Computed values

[r2SCAN] rhombohedral perovskite LaAlO3, vacancy–Sr complex (V(O)–Sr(La)) (remark: a level of Sr_La–v_O may be missing): ε(+1/0) − E_v = 2.95 eV, ε(0/−1) − E_v = 3.42 eV
[r2SCAN+rVV10 with HSE06 band edges] hexagonal antiperovskite Ba3SbN in P6_3/mmc, no. 194, S-for-N substitution (S(N)) (remark: further charges may be stable): ε(+1/0) − E_v = 1.43 eV
[r2SCAN] Si40N40O20 glass, C-for-N substitution (C(N)), mean over sites (remark: the same calculation in HSE06 failed its lab check in oxides; a learned potential made the glass): ε(+2/+1) − E_v = -0.80 eV, ε(+1/0) − E_v = -0.02 eV, ε(0/−1) − E_v = 1.55 eV
[r2SCAN with HSE06 band edges] BaZn2(AsO4)2 in P21/c, Cr on Zn's site, site 4e at 0.08 0.69 0.06 (remark: further charges may be stable): ε(+3/+2) − E_v = 0.11 eV
[HSE06] GaAl2P3 in Cc, no. 9, Ga vacancy (V(Ga)) (remark: further charges may be stable): ε(+3/+1) − E_v = 0.55 eV, E_c − ε(+3/+1) = 1.74 eV, ε(+1/−1) − E_v = 1.21 eV, E_c − ε(+1/−1) = 1.08 eV, ε(−1/−2) − E_v = 1.24 eV, E_c − ε(−1/−2) = 1.05 eV
[HSE06] Y2ScN3 in Immm, no. 71, N vacancy (V(N)), site 4j at 0.5 0 0.16 (remark: By its imaginary polar vibration the perfect crystal would distort at 0 K, and these numbers are for the undistorted form): ε(+3/+2) − E_v = 0.20 eV, E_c − ε(+3/+2) = 0.84 eV
[HSE06] BeCdSn2As4 in I-4, no. 82, O-for-As substitution (O(As)): ε(+1/0) − E_v = 0.11 eV, E_c − ε(+1/0) = 0.72 eV, ε(0/−1) − E_v = 0.25 eV, E_c − ε(0/−1) = 0.58 eV
[r2SCAN with HSE06 band edges] CsCa(N3)3·H2O in P-1, no. 2, H vacancy (V(H)), site 2i at 0.03 0.54 0.31 (remark: further charges may be stable): ε(0/−1) − E_v = 2.38 eV, E_c − ε(0/−1) = 3.03 eV
[HSE06] Tb3Cu3Sb4 in I-43d, no. 220, Sb self-interstitial (Sb(i)) (remark: 4f levels left out): ε(+1/0) − E_v = 0.58 eV, E_c − ε(+1/0) = 0.00 eV
[r2SCAN with HSE06 band edges] GeAt4O12 in P-1, no. 2, W-for-At substitution (W(At)), site 2i at 0.49 0.78 0.73: ε(+1/−1) − E_v = 2.14 eV, E_c − ε(+1/−1) = 1.17 eV
[r2SCAN+rVV10 with HSE06 band edges] hexagonal BN, Re-for-B substitution (Re(B)): ε(+2/+1) − E_v = 1.20 eV, E_c − ε(+2/+1) = 4.32 eV, ε(+1/0) − E_v = 2.27 eV, E_c − ε(+1/0) = 3.24 eV, ε(0/−1) − E_v = 3.96 eV, E_c − ε(0/−1) = 1.56 eV
[r2SCAN with HSE06 band edges] BaZrO3 in R-3c, no. 167, Nb-for-Zr substitution (Nb(Zr)) (remark: further charges may be stable): ε(+1/0) − E_v = 3.85 eV, E_c − ε(+1/0) = 0.86 eV